First-principles data

We ran r2SCAN+U on Ni2Al2O5 (P-3) and found that its net magnetic moment is 0.00 μB per atom.
We ran r²SCAN on Ca2Fe3Si4 (No. 63) (remark: the magnetic order is undecided) and found that its net magnetic moment is 0.73 μB per atom.
When ScHf(CN2)2N (C2) is calculated with r2SCAN+rVV10, the net magnetic moment is 0.00 μB per atom.
We ran r²SCAN on RuWO4 (P-421m) and found that its net magnetic moment is 0.00 μB per atom.
When TiC6 (No. 166) is calculated with r²SCAN, the net magnetic moment is 0.00 μB per atom.
We ran r2SCAN+rVV10 on MgZrAs2Se6 (No. 6) and found that its net magnetic moment is 0.00 μB per atom.
We ran r²SCAN on ScRuMoO6 (No. 7) and found that its net magnetic moment is 0.00 μB per atom.
We ran r²SCAN on Sr3ScMoO6 (No. 167) and found that its net magnetic moment is 0.00 μB per atom.
When TlAlTe2 (No. 122) is calculated with r²SCAN, the net magnetic moment is 0.00 μB per atom.
We ran r2SCAN+U on Ni4AlGeO8 (No. 160) and found that its net magnetic moment is 0.21 μB per atom.
We ran r2SCAN+rVV10 on alpha-stannous sulfide (No. 62) and found that its net magnetic moment is 0.00 μB per atom.
When TaTcO4 (No. 109) is calculated with HSE, the net magnetic moment is 0.00 μB per atom.
We ran HSE on Ni2NbO5 (P-1) and found that its net magnetic moment is 0.00 μB per atom.
When Mo3Ge2 (No. 140) is calculated with r²SCAN, the net magnetic moment is 0.00 μB per atom.
When CsRuO4(O2)Cl (No. 2) is calculated with r²SCAN (remark: the magnetic order is undecided), the net magnetic moment is 0.00 μB per atom.
When CoSb2Te5 (No. 2) is calculated with r2SCAN+rVV10, the net magnetic moment is 0.00 μB per atom.
We ran r²SCAN on VZn3 (No. 123) and found that its net magnetic moment is 0.00 μB per atom.
When In2TeS5 (P1) is calculated with r2SCAN+rVV10, the net magnetic moment is 0.00 μB per atom.
We ran r2SCAN+rVV10 on Mn2SBr2 (No. 63) and found that its net magnetic moment is 0.00 μB per atom.
We ran r2SCAN+U on CuMoO4 (P21) and found that its net magnetic moment is 0.00 μB per atom.
We ran r²SCAN on Mg2GaSbN4 (No. 31) and found that its net magnetic moment is 0.00 μB per atom.
When Gd2SnO4 (Immm) is calculated with r2SCAN+rVV10, the net magnetic moment is 0.00 μB per atom.
When CuCoSe2 (R3m) is calculated with r2SCAN+rVV10, the net magnetic moment is 0.00 μB per atom.
When Ba2Mn2Ni4BeSiAs4 (No. 139) is calculated with r²SCAN, the net magnetic moment is 0.00 μB per atom.